When Ge$_2$TeSe (Pm) is calculated with DFT (LDA), the ΔH$_{mix}$ relative to GeTe (R3m) and GeSe (R3m) is 27.64 meV/atom.

We ran DFT-r2SCAN on Ge4Te3Se (R3m) (remark: doubtful: it includes the strain energy of another functional's geometry) and found that its ΔH$_{mix}$ relative to GeTe (R3m) and GeSe (R3m) is 8.770 meV/atom.